Relaxed structures from a DFT study of these cases:
- an O vacancy with 2 N in place of 2 O beside it near the interface of Al2O3 on GaN(0001)
- an O vacancy near the interface of Al2O3 on GaN(0001)

They can include metastable forms and reference structures, such as a clean host or a free molecule. Learned potentials proposed many of the starting structures, and made any amorphous part.

A periodic cell (Al52Ga75H4N77O76, charge +1, net moment 1 μB), relaxed in r2SCAN:
284
Lattice="11.4785 0 0 -0.4415 11.47 0 -0.3313 -0.3754 23.6772" pbc="T T T"
N 5.59 3.248 0.002
N 8.729 2.464 0.123
N 2.527 4.029 0.103
N 10.945 4.807 0.077
N 7.843 5.507 0.061
N 6.944 8.569 0.142
N 0.792 10.11 0.053
N 6.525 0.18 0.241
N 0.331 1.704 0.198
N 4.731 6.29 0.171
N 3.878 9.371 0.17
N 1.664 7.079 0.257
N 10.028 7.854 0.31
N 9.148 10.909 0.295
Ga 5.15 1.495 0.693
Ga 2.151 2.215 0.714
Ga 7.345 3.741 0.701
Ga 10.469 3.034 0.755
Ga 4.311 4.484 0.767
Ga 1.202 5.255 0.796
Ga 9.574 6.011 0.795
Ga 6.537 6.765 0.781
Ga 3.457 7.583 0.827
Ga 0.328 8.373 0.846
Ga 5.643 9.835 0.823
Ga 2.537 10.642 0.761
Ga 10.958 11.357 0.816
Ga 8.285 0.741 0.865
Ga 8.664 9.102 0.894
N 5.168 1.436 2.681
N 2.099 2.199 2.684
N 10.485 2.972 2.715
N 7.38 3.725 2.695
N 4.296 4.489 2.728
N 1.207 5.26 2.744
N 6.511 6.787 2.739
N 2.526 10.617 2.72
N 8.267 0.686 2.791
N 9.594 6.012 2.75
N 3.416 7.56 2.763
N 0.333 8.33 2.779
N 8.696 9.089 2.816
N 5.624 9.847 2.761
N 10.937 11.372 2.754
Ga 5.623 3.208 3.348
Ga 6.486 0.172 3.378
Ga 3.415 0.929 3.355
Ga 0.335 1.698 3.359
Ga 8.713 2.478 3.376
Ga 2.532 3.976 3.362
Ga 10.921 4.746 3.386
Ga 7.823 5.498 3.367
Ga 4.744 6.271 3.368
Ga 1.651 7.038 3.398
Ga 10.034 7.798 3.392
Ga 6.93 8.565 3.418
Ga 3.85 9.35 3.386
Ga 0.78 10.108 3.412
Ga 9.159 10.878 3.407
N 6.489 0.145 5.331
N 3.404 0.904 5.317
N 0.324 1.672 5.319
N 8.718 2.443 5.337
N 5.622 3.196 5.313
N 2.522 3.961 5.327
N 10.914 4.729 5.341
N 7.82 5.499 5.324
N 4.734 6.269 5.323
N 1.637 7.02 5.348
N 10.028 7.786 5.345
N 3.843 9.33 5.339
N 6.931 8.565 5.365
N 0.764 10.085 5.356
N 9.157 10.854 5.356
Ga 4.297 4.48 5.934
Ga 8.257 0.65 5.964
Ga 5.166 1.414 5.957
Ga 2.084 2.172 5.964
Ga 10.488 2.943 5.975
Ga 7.388 3.716 5.955
Ga 1.198 5.233 5.98
Ga 9.584 6.001 5.972
Ga 6.499 6.772 5.971
Ga 3.406 7.541 5.96
Ga 0.312 8.298 5.982
Ga 8.708 9.064 5.986
Ga 5.601 9.837 5.993
Ga 2.524 10.596 5.993
Ga 10.922 11.361 5.987
N 8.246 0.617 7.921
N 5.154 1.395 7.914
N 2.079 2.148 7.928
N 10.498 2.918 7.94
N 7.398 3.703 7.911
N 4.303 4.478 7.889
N 9.574 5.982 7.929
N 6.496 6.775 7.924
N 3.389 7.528 7.91
N 0.301 8.279 7.934
N 8.708 9.047 7.941
N -0.553 11.333 7.943
N 1.188 5.211 7.952
N 5.582 9.825 7.956
N 2.512 10.573 7.955
Ga 8.718 2.395 8.515
Ga 5.622 3.181 8.484
Ga 2.552 3.932 8.511
Ga 4.724 6.276 8.528
Ga 1.631 7.016 8.55
Ga 6.477 0.137 8.589
Ga 3.398 0.88 8.579
Ga 0.325 1.626 8.598
Ga 10.879 4.716 8.584
Ga 7.807 5.499 8.568
Ga 10.022 7.754 8.584
Ga 6.93 8.565 8.565
Ga 3.818 9.288 8.605
Ga 0.752 10.043 8.606
Ga 9.155 10.835 8.569
N 8.735 2.367 10.448
N 5.644 3.167 10.425
N 2.607 3.906 10.466
N 7.765 5.496 10.542
N 4.709 6.293 10.475
N 1.605 6.978 10.5
N 10.005 7.722 10.536
N 6.92 8.591 10.516
N 9.17 10.833 10.512
N 6.436 0.153 10.57
N 3.379 0.864 10.558
N 0.329 1.582 10.595
N 10.856 4.707 10.585
N 3.781 9.249 10.577
N 0.758 9.984 10.572
Ga 7.423 3.658 10.985
Ga 4.389 4.487 11.009
Ga 1.229 5.165 10.974
Ga 5.115 1.457 11.127
Ga 10.463 2.872 11.093
Ga 8.711 9.065 11.096
Ga 8.254 0.603 11.198
Ga 2.085 2.164 11.155
Ga 6.442 6.806 11.162
Ga 3.338 7.457 11.234
Ga 0.277 8.198 11.22
Ga 5.555 9.821 11.159
Ga 2.491 10.546 11.218
Ga 9.494 5.999 11.291
Ga -0.563 11.229 11.259
H 8.297 0.506 12.732
O 7.508 3.2 12.808
O 5.182 4.704 12.776
O 1.468 4.968 12.793
O 8.919 8.956 12.93
O 4.754 2.043 12.994
O 1.9 2.392 13.038
O 10.501 2.915 13.017
O 6.377 7.338 12.971
O 5.143 9.849 12.975
O 8.906 6.133 13.113
N 3.05 6.842 13.092
O 0.176 7.863 13.109
O -0.349 10.699 13.075
O 2.506 10.848 13.103
Al 5.92 3.283 13.602
Al 0.59 3.631 13.675
Al 8.04 7.63 13.72
Al 1.149 6.47 13.782
Al 8.915 2.907 13.866
Al 4.238 5.626 13.933
Al 10.47 9.143 14.016
Al 3.303 2.312 14.11
Al 5.269 8.394 14.089
Al 4.077 10.902 14.067
Al 1.043 11.107 14.207
O -0.268 5.215 14.348
O 8.746 1.375 14.766
Al 9.575 5.772 14.828
O 3.978 3.92 14.861
O 5.692 0.439 14.963
O 9.549 7.702 15.018
O 6.89 8.615 14.975
O 3.304 0.825 15.122
O 8.97 4.094 15.117
O 4.161 9.466 15.14
O 0.537 0.809 15.175
O 6.609 3.043 15.226
O 0.754 9.637 15.189
O 9.483 10.274 15.229
N 4.735 6.787 15.265
Al 10.245 0.526 15.364
O 1.114 3.363 15.371
O 1.614 6.181 15.525
Al 7.135 1.172 15.588
O 7.59 6.033 15.808
Al 8.021 9.634 15.981
Al 0.34 4.902 16.131
Al 7.516 4.3 16.275
Al 3.118 6.661 16.292
Al 6.497 7.335 16.303
Al 4.629 0.918 16.481
Al 0.704 2.068 16.609
O 10.391 5.927 16.573
O 7.343 11.111 16.591
Al 4.389 4.063 16.654
O 10.426 1.538 16.793
Al 1.017 9.184 16.838
Al 4.047 9.259 16.858
Al 9.65 7.484 16.979
O 2.571 8.226 16.952
O 8.034 8.292 17.138
O 6.255 1.484 17.18
O 3.913 2.457 17.188
O 5.966 4.551 17.378
O 3.285 5.28 17.419
O 10.84 8.787 17.386
O 5.326 8.133 17.475
O 4.017 10.888 17.528
O 0.105 3.681 17.552
O 8.651 3.98 17.726
Al 9.713 2.588 17.976
Al 7.238 0.425 18.095
O 1.644 1.46 18.052
O 1.528 9.933 18.434
O 8.578 1.314 18.706
O 9.648 6.964 18.827
Al 3.324 2.369 18.877
Al 9.028 5.265 18.919
Al 10.37 9.492 18.969
O -0.144 -0.304 19.19
Al 1.597 0.073 19.185
Al 5.856 4.64 19.205
Al 5.053 7.728 19.197
O 2.189 3.719 19.329
Al 2.907 5.377 19.33
O 1.581 6.664 19.319
O 8.747 10.169 19.309
O 5.979 10.856 19.276
Al 0.381 3.53 19.393
O 4.638 6.044 19.445
O 3.719 8.899 19.412
Al 4.15 10.753 19.435
O 10.655 2.248 19.478
O 3.412 0.677 19.625
Al 1.881 8.487 19.581
Al 9.904 0.613 19.669
O 4.817 3.263 19.662
O 10.66 4.892 19.672
O 7.478 5.145 19.788
Al -0.261 6.678 19.792
Al 7.186 9.71 19.852
O 6.539 8.129 19.957
O 0.02 8.518 19.966
O 1.57 -0.24 21.121
O 0.583 3.621 21.327
O 2.993 5.212 21.29
O 3.966 10.658 21.343
O 9.343 0.67 21.394
O 6.718 2.081 21.356
O 1.983 8.676 21.407
O 3.422 2.33 21.605
Al 5.231 2.947 21.578
O 8.938 3.867 21.599
O 5.756 4.777 21.58
O 10.795 6.402 21.559
O 7.296 9.779 21.624
Al 3.151 0.511 21.703
Al 7.561 5.128 21.727
O 8.026 6.928 21.734
O 4.807 7.678 21.688
Al 10.616 4.548 21.824
O 10.06 9.308 21.768
Al 0.461 9.646 21.797
Al 8.332 2.152 21.918
Al 2.255 3.686 21.896
Al 6.643 8.1 21.892
Al 4.443 5.924 21.987
Al 3.615 9.024 21.995
Al 9.627 7.568 22.169
Al 8.793 10.523 22.155
H 6.23 -0.212 22.897
H -0.012 1.31 22.853
H 1.32 6.726 22.914
N 3.08 0.526 23.666

A periodic cell (Al52Ga75H4N77O76, charge -1, net moment 1 μB), relaxed in r2SCAN:
284
Lattice="11.4785 0 0 -0.4415 11.47 0 -0.3313 -0.3754 23.6772" pbc="T T T"
N 7.835 5.5 0.037
N 8.721 2.461 0.122
N 2.506 4.03 0.059
N 10.933 4.804 0.091
N 6.939 8.563 0.137
N 0.786 10.111 0.052
N 6.52 0.178 0.231
N 0.322 1.704 0.189
N 4.727 6.285 0.161
N 1.659 7.078 0.244
N 3.875 9.368 0.158
N 10.027 7.843 0.291
N 9.141 10.905 0.277
Ga 5.143 1.492 0.684
Ga 2.145 2.219 0.698
Ga 7.336 3.742 0.692
Ga 4.292 4.478 0.746
Ga 10.46 3.029 0.762
Ga 1.2 5.254 0.788
Ga 9.558 6.009 0.796
Ga 6.536 6.757 0.773
Ga 3.455 7.582 0.82
Ga 0.323 8.372 0.839
Ga 5.64 9.834 0.816
Ga 2.534 10.64 0.757
Ga 10.95 11.356 0.81
Ga 8.281 0.735 0.86
Ga 8.665 9.098 0.883
N 5.174 1.442 2.672
N 2.103 2.207 2.671
N 10.488 2.978 2.716
N 7.382 3.732 2.686
N 4.297 4.494 2.71
N 1.212 5.267 2.734
N 9.596 6.018 2.748
N 6.517 6.791 2.731
N 2.533 10.623 2.716
N 10.939 11.379 2.748
N 8.271 0.69 2.785
N 3.424 7.566 2.755
N 0.338 8.335 2.771
N 8.704 9.094 2.806
N 5.631 9.853 2.754
Ga 5.626 3.216 3.344
Ga 6.492 0.178 3.379
Ga 3.421 0.938 3.352
Ga 0.343 1.705 3.36
Ga 8.714 2.484 3.377
Ga 2.538 3.982 3.36
Ga 10.928 4.754 3.386
Ga 7.827 5.502 3.371
Ga 4.751 6.274 3.365
Ga 1.659 7.045 3.395
Ga 10.041 7.804 3.395
Ga 6.938 8.57 3.416
Ga 3.86 9.356 3.387
Ga 0.786 10.115 3.408
Ga 9.164 10.884 3.409
N 6.507 0.158 5.331
N 3.42 0.922 5.314
N 0.341 1.688 5.319
N 8.729 2.455 5.335
N 5.636 3.21 5.309
N 2.539 3.977 5.321
N 10.933 4.744 5.339
N 7.839 5.51 5.325
N 4.754 6.281 5.321
N 1.659 7.035 5.341
N 10.048 7.8 5.348
N 3.865 9.343 5.338
N 6.951 8.578 5.362
N 0.782 10.099 5.352
N 9.171 10.869 5.356
Ga 4.313 4.492 5.942
Ga 11.381 -0.093 5.988
Ga 8.272 0.666 5.978
Ga 5.184 1.428 5.962
Ga 2.102 2.192 5.973
Ga 10.499 2.957 5.978
Ga 7.401 3.728 5.964
Ga 1.218 5.251 5.985
Ga 9.603 6.013 5.979
Ga 6.521 6.786 5.976
Ga 3.426 7.555 5.967
Ga 0.336 8.311 5.986
Ga 8.728 9.08 5.993
Ga 5.625 9.853 6.004
Ga 2.545 10.612 5.992
N -0.086 -0.113 7.943
N 8.269 0.641 7.936
N 5.182 1.414 7.915
N 2.104 2.183 7.938
N 10.511 2.942 7.938
N 7.417 3.722 7.918
N 4.327 4.498 7.895
N 9.606 6.002 7.936
N 6.536 6.796 7.928
N 3.424 7.551 7.914
N 0.343 8.299 7.937
N 8.742 9.072 7.949
N 2.545 10.596 7.948
N 1.219 5.243 7.952
N 5.622 9.849 7.967
Ga 8.736 2.42 8.542
Ga 5.642 3.198 8.504
Ga 2.574 3.97 8.537
Ga 4.762 6.296 8.533
Ga 6.501 0.166 8.623
Ga 3.427 0.904 8.584
Ga 0.344 1.658 8.598
Ga 10.919 4.733 8.589
Ga 7.84 5.511 8.583
Ga 1.674 7.038 8.58
Ga 10.063 7.779 8.581
Ga 6.968 8.585 8.583
Ga 3.855 9.314 8.611
Ga 0.788 10.07 8.601
Ga 9.183 10.864 8.584
N 5.656 3.185 10.438
N 8.746 2.393 10.477
N 2.628 3.966 10.503
N 4.779 6.315 10.466
N 1.679 7.014 10.541
N 10.071 7.755 10.531
N 6.984 8.612 10.542
N 9.213 10.869 10.53
N 6.461 0.193 10.609
N 3.402 0.893 10.551
N 0.344 1.628 10.581
N 10.911 4.72 10.573
N 7.824 5.5 10.559
N 3.841 9.286 10.57
N 0.803 10.021 10.562
Ga 7.422 3.672 11.037
Ga 4.423 4.522 11.031
Ga 1.253 5.211 11.043
Ga 2.112 2.198 11.127
Ga 10.474 2.902 11.127
Ga 8.782 9.095 11.103
Ga 8.283 0.632 11.239
Ga 5.112 1.496 11.205
Ga 6.509 6.811 11.168
Ga 0.34 8.241 11.214
Ga 5.607 9.848 11.173
Ga 2.541 10.571 11.217
Ga -0.504 11.287 11.245
Ga 9.578 6.012 11.255
Ga 3.445 7.489 11.268
H 8.344 0.496 12.776
O 5.231 4.744 12.766
O 7.428 3.201 12.853
O 1.329 5.16 12.902
O 9.067 8.997 12.949
O 4.655 2.085 13.034
O 1.865 2.453 12.96
O 10.443 2.992 13.033
O 6.506 7.269 12.998
O 5.256 9.826 12.997
O 9.182 6.212 13.083
O -0.211 10.819 13.061
O 2.594 10.841 13.097
N 3.451 7.151 13.178
O 0.348 7.978 13.15
Al 5.81 3.295 13.682
Al 0.636 3.63 13.72
Al 1.643 6.783 13.659
Al 8.15 7.668 13.699
Al 8.85 3.133 13.928
Al 4.421 5.731 13.958
Al 10.631 9.345 13.975
Al 4.164 10.864 14.026
Al 5.173 8.268 14.053
Al 1.631 -0.227 14.264
Al 3.08 2.45 14.288
O -0.336 4.702 14.719
O 8.749 1.59 14.844
Al 9.799 5.823 14.82
O 4.114 3.971 14.851
O 5.639 0.499 14.97
O 8.587 4.526 15.02
O 6.919 8.568 14.996
O 3.185 0.803 15.136
O 0.521 0.891 15.146
O 9.392 7.613 15.098
O 4.197 9.454 15.139
O 0.769 9.732 15.199
O 9.506 10.378 15.152
Al 10.241 0.653 15.348
O 6.582 3.072 15.294
O 1.616 3.204 15.28
O 1.723 6.235 15.401
N 4.943 6.704 15.443
Al 7.087 1.283 15.598
Al 8.021 9.738 15.876
Al 0.503 5.039 16.227
Al 3.213 6.659 16.298
Al 7.427 4.387 16.413
O 7.786 -0.252 16.491
Al 4.567 0.913 16.472
Al 6.574 7.46 16.5
Al 0.818 2.116 16.585
O 10.564 6.081 16.617
Al 4.354 4.064 16.658
O 10.489 1.641 16.792
Al 1.001 9.175 16.833
Al 4.041 9.277 16.846
O 2.583 8.218 16.923
O 7.754 6.153 16.95
Al 9.511 7.506 17.001
O 6.186 1.466 17.218
O 3.86 2.455 17.174
O 8.056 8.612 17.206
O 10.817 8.799 17.345
O 5.887 4.454 17.444
O 3.206 5.261 17.417
O 0.402 3.746 17.455
O 3.97 10.89 17.53
O 5.318 8.24 17.562
O 8.646 3.869 17.67
Al 9.59 2.472 18.006
Al 7.193 0.375 18.052
O 1.664 1.437 18.063
O 1.528 9.904 18.432
O 8.552 1.205 18.72
Al 8.882 5.389 18.66
Al 3.293 2.349 18.878
O 9.573 7.088 18.851
Al 10.333 9.445 18.941
O -0.59 11.136 19.15
Al 1.586 0.044 19.174
Al 5.818 4.625 19.246
Al 5.016 7.734 19.249
O 5.962 10.799 19.242
Al 0.336 3.585 19.316
Al 2.869 5.374 19.331
O 1.55 6.655 19.304
O 10.644 2.249 19.422
O 2.178 3.699 19.4
O 10.594 4.935 19.438
O 4.598 6.04 19.427
O 8.768 10.176 19.424
Al 4.129 10.735 19.436
O 3.676 8.89 19.471
O 3.403 0.658 19.639
Al 1.84 8.466 19.598
Al 9.917 0.568 19.687
O 4.786 3.232 19.685
Al -0.333 6.657 19.726
O 7.469 5.116 19.754
Al 7.184 9.672 19.83
O 6.535 8.094 19.967
O -0.001 8.505 19.961
O 1.549 -0.256 21.113
O 0.521 3.676 21.274
O 2.971 5.23 21.289
O 3.959 10.655 21.349
O 9.36 0.676 21.407
O 6.711 2.072 21.356
O 1.952 8.659 21.425
O 5.744 4.773 21.538
O 10.744 6.35 21.503
O 3.389 2.318 21.609
Al 5.211 2.926 21.572
O 8.932 3.848 21.594
O 7.266 9.774 21.615
Al 3.134 0.503 21.695
Al 7.564 5.118 21.668
O 8.011 6.917 21.726
O 4.793 7.668 21.673
Al 2.214 3.688 21.828
O 10.052 9.285 21.782
Al 0.439 9.635 21.799
Al 8.325 2.144 21.921
Al 10.577 4.541 21.864
Al 6.634 8.092 21.893
Al 4.432 5.915 21.983
Al 3.596 9.016 21.979
Al 9.617 7.544 22.147
Al 8.778 10.506 22.131
H -0.032 1.307 22.845
H 6.226 -0.218 22.887
H 1.324 6.726 22.901
N 3.072 0.521 23.658
N 5.248 2.871 23.66

A periodic cell (Al52Ga75H4N77O76, charge -1, net moment 1 μB), relaxed in r2SCAN:
284
Lattice="11.4785 0 0 -0.4415 11.47 0 -0.3313 -0.3754 23.6772" pbc="T T T"
N 7.84 5.508 0.044
N 0.784 10.113 0.047
N 8.724 2.468 0.119
N 2.515 4.033 0.075
N 10.939 4.809 0.08
N 6.942 8.571 0.139
N 6.52 0.183 0.23
N 0.323 1.707 0.188
N 4.728 6.288 0.166
N 1.66 7.082 0.247
N 3.874 9.376 0.162
N 10.026 7.853 0.3
N 9.14 10.912 0.283
Ga 5.144 1.498 0.685
Ga 2.143 2.221 0.705
Ga 7.339 3.746 0.696
Ga 10.464 3.035 0.759
Ga 4.298 4.484 0.755
Ga 1.2 5.258 0.792
Ga 9.567 6.013 0.796
Ga 6.535 6.765 0.777
Ga 3.455 7.587 0.821
Ga 0.325 8.375 0.842
Ga 5.639 9.837 0.818
Ga 2.531 10.644 0.756
Ga 10.951 11.359 0.811
Ga 8.279 0.743 0.861
Ga 8.662 9.103 0.89
N 5.166 1.439 2.669
N 2.094 2.203 2.673
N 10.482 2.975 2.712
N 7.377 3.728 2.686
N 4.29 4.49 2.715
N 1.204 5.263 2.737
N 9.591 6.014 2.746
N 6.51 6.786 2.732
N 2.523 10.619 2.713
N 10.933 11.375 2.747
N 8.265 0.688 2.784
N 3.415 7.561 2.755
N 0.331 8.331 2.773
N 8.696 9.09 2.809
N 5.623 9.848 2.754
Ga 3.412 0.933 3.35
Ga 5.619 3.211 3.344
Ga 6.484 0.174 3.375
Ga 0.333 1.7 3.361
Ga 8.71 2.481 3.377
Ga 2.529 3.977 3.362
Ga 10.92 4.748 3.389
Ga 7.821 5.498 3.37
Ga 4.742 6.27 3.366
Ga 1.65 7.04 3.399
Ga 10.033 7.799 3.397
Ga 6.93 8.565 3.416
Ga 3.848 9.351 3.383
Ga 0.777 10.11 3.411
Ga 9.157 10.878 3.408
N 6.493 0.144 5.324
N 3.403 0.908 5.308
N 0.325 1.674 5.318
N 8.72 2.445 5.333
N 5.622 3.198 5.306
N 2.521 3.963 5.321
N 10.916 4.73 5.341
N 7.824 5.499 5.323
N 4.737 6.267 5.318
N 1.638 7.021 5.345
N 10.031 7.785 5.348
N 3.844 9.33 5.332
N 6.936 8.561 5.359
N 0.763 10.085 5.352
N 9.159 10.852 5.353
Ga 4.294 4.478 5.939
Ga 8.261 0.651 5.964
Ga 5.166 1.413 5.954
Ga 2.085 2.176 5.971
Ga 10.489 2.944 5.985
Ga 7.388 3.716 5.959
Ga 1.199 5.236 5.99
Ga 9.587 5.999 5.984
Ga 6.502 6.77 5.975
Ga 3.408 7.54 5.963
Ga 0.314 8.299 5.991
Ga 8.71 9.063 5.993
Ga 5.605 9.835 5.989
Ga 2.526 10.598 5.99
Ga 10.924 11.364 5.992
N 8.257 0.618 7.914
N 5.158 1.391 7.902
N 2.081 2.156 7.931
N 10.501 2.922 7.949
N 7.4 3.703 7.911
N 4.298 4.472 7.888
N 9.579 5.98 7.941
N 6.504 6.77 7.925
N 3.396 7.527 7.908
N 0.306 8.28 7.942
N 8.714 9.044 7.948
N 5.591 9.818 7.944
N 2.514 10.576 7.943
N -0.55 11.338 7.945
N 1.189 5.218 7.957
Ga 8.72 2.396 8.523
Ga 5.622 3.175 8.486
Ga 2.546 3.939 8.535
Ga 4.729 6.268 8.53
Ga 6.486 0.133 8.576
Ga 3.401 0.883 8.582
Ga 0.333 1.629 8.615
Ga 10.887 4.717 8.609
Ga 7.812 5.494 8.585
Ga 1.642 7.018 8.567
Ga 10.029 7.752 8.6
Ga 6.933 8.56 8.574
Ga 3.823 9.293 8.599
Ga 0.759 10.05 8.609
Ga 9.161 10.835 8.576
N 5.642 3.155 10.414
N 6.463 0.138 10.532
N 3.384 0.867 10.544
N 8.735 2.364 10.454
N 2.592 3.923 10.495
N 4.724 6.27 10.465
N 1.628 6.991 10.515
N 6.926 8.579 10.527
N 9.179 10.827 10.518
N 0.341 1.583 10.61
N 10.865 4.707 10.611
N 7.776 5.486 10.561
N 10.017 7.718 10.556
N 3.789 9.26 10.552
N 0.764 9.995 10.572
Ga 7.41 3.646 11.004
Ga 4.387 4.469 11.014
Ga 1.23 5.191 11.025
Ga 5.14 1.425 11.136
Ga 10.465 2.865 11.103
Ga 8.716 9.061 11.106
Ga 5.559 9.828 11.149
Ga 8.254 0.596 11.196
Ga 2.108 2.166 11.185
Ga 6.443 6.793 11.166
Ga 3.382 7.461 11.242
Ga 0.294 8.213 11.215
Ga 2.501 10.556 11.22
Ga 9.498 5.995 11.327
Ga -0.556 11.234 11.27
H 8.293 0.49 12.73
O 7.466 3.181 12.819
O 5.111 4.59 12.795
O 1.381 5.145 12.875
O 8.917 8.935 12.941
O 5.118 9.879 12.947
O 4.898 1.761 12.969
O 1.873 2.51 13.025
O 10.468 2.912 13.022
O 6.318 7.269 12.987
O 0.278 7.927 13.121
O -0.365 10.706 13.092
O 2.472 10.893 13.103
O 8.913 6.145 13.159
N 3.37 7.144 13.153
Al 5.839 3.131 13.585
Al 0.545 3.708 13.674
Al 1.55 6.759 13.68
Al 7.974 7.644 13.735
Al 8.876 2.931 13.867
Al 4.333 5.679 13.938
Al 4.916 8.291 13.947
Al 10.461 9.146 14.033
Al 4.093 11.021 13.983
Al 1.033 11.117 14.219
Al 2.85 2.529 14.518
O -0.377 4.927 14.569
O 8.696 1.403 14.784
O 3.938 3.978 14.908
Al 9.555 5.752 14.884
O 9.573 7.704 15.039
O 6.858 8.612 14.951
O 5.647 0.405 15.07
O 8.803 4.122 15.109
O 4.049 9.506 15.068
O 0.497 0.821 15.189
O 3.221 0.908 15.182
O 6.503 3.023 15.248
O 0.748 9.659 15.216
O 9.45 10.298 15.222
O 1.37 3.261 15.335
Al 10.201 0.553 15.363
O 1.634 6.245 15.446
N 4.777 6.718 15.398
Al 7.082 1.206 15.619
O 7.604 6.082 15.948
Al 7.96 9.662 15.941
Al 0.373 5.001 16.167
Al 7.431 4.32 16.281
Al 3.126 6.66 16.313
Al 6.419 7.369 16.256
Al 4.579 0.942 16.494
Al 0.694 2.086 16.632
O 7.327 11.149 16.593
Al 4.375 4.111 16.672
O 10.389 5.972 16.66
O 10.392 1.615 16.777
Al 4.036 9.299 16.778
Al 1.022 9.195 16.856
Al 9.614 7.545 16.966
O 2.576 8.234 16.966
O 6.211 1.503 17.237
O 3.877 2.499 17.209
O 8.04 8.396 17.158
O 5.939 4.541 17.421
O 3.212 5.283 17.449
O 10.85 8.802 17.402
O 0.255 3.738 17.48
O 5.322 8.237 17.473
O 3.98 10.893 17.533
O 8.617 3.975 17.715
Al 9.569 2.538 17.991
Al 7.184 0.402 18.1
O 1.611 1.469 18.079
O 1.533 9.94 18.455
O 8.528 1.273 18.739
Al 9.03 5.313 18.847
Al 3.324 2.386 18.904
O 9.612 7.037 18.864
Al 10.346 9.479 18.978
O -0.157 -0.305 19.184
Al 1.585 0.074 19.195
Al 5.853 4.659 19.238
Al 5.04 7.751 19.162
Al 0.365 3.547 19.335
Al 2.888 5.393 19.337
O 1.564 6.678 19.326
O 5.951 10.826 19.28
O 10.617 2.272 19.419
O 2.184 3.721 19.38
O 4.624 6.065 19.429
O 8.743 10.185 19.353
Al 4.12 10.74 19.426
O 3.702 8.892 19.466
O 3.402 0.684 19.626
O 10.665 4.921 19.577
Al 1.873 8.491 19.597
Al 9.895 0.603 19.675
O 4.812 3.272 19.684
O 7.497 5.159 19.773
Al -0.282 6.691 19.777
Al 7.175 9.689 19.837
O 6.521 8.113 19.956
O 0.016 8.533 19.985
O 1.556 -0.237 21.12
O 0.549 3.627 21.301
O 2.986 5.23 21.289
O 3.952 10.669 21.344
O 9.35 0.681 21.399
O 6.72 2.093 21.351
O 1.97 8.676 21.423
O 5.757 4.793 21.549
O 10.772 6.384 21.54
O 3.408 2.332 21.598
Al 5.226 2.949 21.579
O 8.942 3.868 21.588
O 7.278 9.779 21.613
Al 3.14 0.515 21.703
Al 7.568 5.138 21.704
O 8.017 6.935 21.73
O 4.804 7.68 21.706
Al 10.606 4.546 21.844
O 10.045 9.305 21.769
Al 0.448 9.643 21.794
Al 8.33 2.159 21.92
Al 2.233 3.691 21.857
Al 6.63 8.1 21.891
Al 4.441 5.932 21.987
Al 3.61 9.027 21.983
Al 8.778 10.522 22.144
Al 9.619 7.565 22.16
H -0.025 1.312 22.844
H 6.225 -0.213 22.886
H 1.321 6.731 22.904
N 3.072 0.529 23.658
N 5.252 2.878 23.66
